DFT results

β-Si3N4(0001) (6.0 NH2/nm², 6.0 NH/nm²), surface N atom (bonded to 2 H and 2 Si; donating 2 H bonds to N; 1.4 Å below the adsorbate-free surface's top heavy atom) beside the adsorbed product of the step N-TaCl4* + NH3 → N-TaCl3(NH2)* + HCl (earlier: TaCl5 binds at N-H and loses Cl as HCl), surface concentration Γ = 0.67 nm⁻² by r²SCAN on r²SCAN+rVV10 geometries (remark: the product may have lower forms) → Bader charge of N (ground state) -1.84 e, Bader charge of N (with the core hole, counting its charge) -1.57 e